formula  case  theory  remark  core-level Ru 3d5/2 binding-energy shift (relative to Ru bonded to 4 O in gaseous RuO4) [eV]
Si(100)-(2×1) slab with one NH2 at the same end of every dimer in a row and one H at the opposite end  Ru atom (in O2Ru; bonded to 2 O, and to 3 Si of the surface) of reacted RuO4 (split into ORu (on Si) and 3 × O (on Si)), coverage 0.85 × 10¹⁴ cm⁻²  HSE06 ΔSCF on r2SCAN+rVV10 geometries  not checked against measurements; other products may be lower; less sure, as electrons probably drifted into a level that the hole pulls down; less sure for a transition metal in a compound  -12.51